Task: estimate the ωB97M-V//ωB97X-D3(BJ) result for the IrOF$_{2}$ + O⁺ dissociation channel of isolated IrO$_{2}$F$_{2}$⁺ (remark: not checked against measurements).
Answer: dissociation energy (T = 0 K) 5.78 eV

Q: What does DFT (LDA) give for wurtzite-type AlN with lutetium substituted on 8.33% of the cation sites ((0001) film, biaxial strain ε = +1%, one quasi-random cation arrangement in an Al$_{44}$Lu$_{4}$N$_{48}$ cell) (remark: not checked against measurements)?
A: The static dielectric constant in the c-plane, strain-clamped is 8.65 and the ε$_{33}$^S (static) is 10.66.

Task: estimate the PBE0-D3(BJ)//ωB97X-D3(BJ) result for the gas-phase dissociation Rh(PH3) → Rh + PH3 (remark: not checked against measurements; a ground state's spin is unsure; an atom's spin-orbit lowering may be too small).
Answer: energy required to break the bond at T = 0 K 1.81 eV

Q: What does CCSD(T)//ωB97X-D3(BJ) give for the gas-phase dissociative ionization e⁻ + Hacnac → CH3NHC(CH)CH3⁺ (rearranged) + CH3CO + 2 e⁻ (parent molecule: 4-methylamino-3-penten-2-one)?
A: The thermodynamic threshold energy at 0 K is 9.25 eV.

Task: estimate the DFT (r2SCAN) result for a Zn atom (bonded to 4 O at 1.89 to 2.06 Å) in amorphous In-Ga-Zn-O (In:Ga:Zn = 3:1:2) (pristine, quenched model 6) (remark: such values missed their lab check; a learned potential made the glass; the sign means little, as η is near 1).
Answer: electric quadrupole interaction constant C_Q(⁶⁷Zn) 19.4 MHz and EFG tensor asymmetry 0.97

Task: estimate the transition-state theory on r²SCAN+rVV10 result for a single Au adatom on Si(111), with one H on each top Si atom (remark: this method missed its lab check on barriers; it has partly or wholly broken a bond of the surface; the prefactor is assumed, and may be tenfold off).
Answer: hopping rate per path in the easiest direction at 25 °C 3000 s⁻¹, hopping rate per path in the easiest direction at 100 °C 280000 s⁻¹, hopping rate per path in the easiest direction at 250 °C 5.4e+07 s⁻¹ and hopping rate per path in the easiest direction at 400 °C 1.1e+09 s⁻¹

Q: What does DD-r²SCAN give for Ag on Ga's site in wurtzite GaN (P63mc) (in its lowest form at each charge) (remark: not checked against measurements)?
A: The acceptor level (1−/0) above E$_{v}$ is 1.54 eV, the d(E$_{T}$ − E$_{V}$)/dp, 0/-1 level is 4 meV/GPa and the pressure derivative of the (0/-1) level depth below the conduction-band minimum is 34 meV/GPa.

Q: What does RPBE give for Al on the Sc site at the Σ5 (210)[001] symmetric tilt grain boundary of L1_2 Al$_{3}$Sc (boundary loaded with 0.89 solute atoms per nm²) (remark: not checked against measurements)?
A: The E$_{seg}$ at the most stable site vs. the same site type in bulk Al$_{3}$Sc (negative if bound) is -0.34 eV.

Q: What does ωB97X-D3(BJ) give for gaseous B(PH3)⁺ (singlet, cation of: (phosphine)boron)?
A: The zero-point energy E$_{ZP}$ is 0.735 eV, the lowest harmonic frequency is 346 cm-1 and the highest harmonic vibrational frequency is 2550 cm-1.

Task: estimate the RPBE//rev-vdW-DF2 result for the reaction CH2CHCHCH2* + O* → CH2CHCCH2* + OH* on Ir(111) (remark: not checked against measurements).
Answer: reaction energy at infinite separation of the adsorbed species -0.07 eV

Task: estimate the PBE0-D3(BJ)//ωB97X-D3(BJ) result for the gas-phase dissociative ionization e⁻ + ZnMe(OMe) → Zn(OMe)⁺ + CH3 + 2 e⁻ (remark: not checked against measurements).
Answer: thermodynamic threshold energy at 0 K 11.54 eV

Q: What does PBEsol on r²SCAN+rVV10 geometries give for a Pca2_1 Hf$_{0.5}$Zr$_{0.5}$O$_{2}$(111) ferroelectric capacitor with Ir(111) electrodes under short-circuit boundary conditions (6 cation layers thick, ordered alloy, fcc Ir strained to match the film, abrupt interfaces, single domain, polarization relative to cubic fluorite) (remark: the same calculation in HSE06 missed its lab check)?
A: The electron injection barrier at the electrode from which the polarization points away is 1.84 eV, the electron injection barrier at the electrode to which the polarization points is 1.97 eV, the hole barrier height for polarization directed away from the interface is 2.16 eV and the φ$_{Bp}$ at the interface where P points from the film into the electrode is 2.04 eV.

Q: What does B2GP-PLYP-D3(BJ)//ωB97X-D3(BJ) give for cleavage of the CF$_{2}$–CHF bond in gas-phase C$_{2}$HF$_{3}$ (parent molecule: trifluoroethylene) (remark: not checked against measurements)?
A: The energy required to break the bond at T = 0 K is 4.72 eV.

Q: What does RPBE//r²SCAN+rVV10 give for the removal of one surface atom as H2O(g) on α-cristobalite SiO$_{2}$(101) with 4.9 Q3 silanols per nm² before adsorption, after taking up 2.5 HCl per nm² (1.63 nm² supercell) (remark: not checked against measurements; an upper bound)?
A: The lowest removal energy found among the sites, with any ligands supplied by the surface is 0.46 eV.

Task: estimate the HSE06 ΔSCF on r²SCAN geometries result for a Ga atom (neighbours O at 1.83, 1.89 and 1.90 Å; H at 1.55 Å; nearest metal Zn at 3.06 Å; 1.55 Å from the defect) at interstitial H (charge -1; as H on metal; nearest metals Ga at 1.6 Å, In at 2.9 Å, Zn at 2.9 Å, In at 3.1 Å and Zn at 3.1 Å) in amorphous InGaZnO4 of low density (4.75 g/cm³) (remark: not checked against measurements; a learned potential made the glass; the structure isn't a minimum in HSE06; usually not the lowest form at this charge; includes a lasting rearrangement of the glass; without the cell's charged background, about 0.2 eV higher per unit of positive charge).
Answer: XPS chemical shift ΔE$_{b}$ of the Ga 2p level relative to its mean in the defect-free film -0.26 eV

Task: estimate the r²SCAN on r²SCAN+rVV10 geometries result for an O atom (bonded to C, and to Hf of the surface; O-C 1.17 Å, O-surface Hf 2.52 Å; one of 2 alike) of intact adsorbed Mo(CO)6 on hydroxylated m-HfO$_{2}$($\bar{1}$11) slab with 2.3 singly coordinated and 2.3 bridge-bonded OH groups per nm² of surface (coverage 0.76 × 10¹⁴ cm⁻²) (remark: a bond of the surface opens).
Answer: ground-state q$_{Bader}$(O) -1.24 e, O Bader charge (core-hole state, incl. hole charge) -0.76 e, screening electrons gained by the adsorbate with the core hole (Bader count, which overstates charge transfer) 0.15 and max–min spread in initial-state O 1s chemical shifts among like atoms 0.09 eV